DFT results

compound, space group, theory, remark, result
Sc3CuAg2Se6, P-31m, DFT (LDA), doubtful: the gap is so narrow that the bands may be inverted, hole mass (harmonic mean over directions) 0.222 m_e
K2TlBr3, Immm, mTASK, doubtful, hole mass (harmonic mean over directions) 1.132 m_e
AgHg2AlSe4, I-42m, r2SCAN+SOC, -, hole mass (harmonic mean over directions) 0.156 m_e
SrMg2I6, C2/m, mTASK, -, hole mass (harmonic mean over directions) 1.053 m_e
ordered RbAl0.5Ga0.5Se1.5S0.5, P1, r2SCAN-L, -, hole mass (harmonic mean over directions) 1.537 m_e; energy of mixing from Rb2Al2Se3S and Rb2Ga2Se3S in the P1 structure 2.040 meV/atom
Cd2HgC3N6, C2/m, SCAN+rVV10, doubtful, hole mass (harmonic mean over directions) 0.763 m_e
Cd2Zn4SSe5, Cm, DFT-r2SCAN, -, hole mass (harmonic mean over directions) 0.325 m_e
ordered Sr0.5Ca1.5Si, Pmc2_1, DFT-r2SCAN, -, hole mass (harmonic mean over directions) 0.538 m_e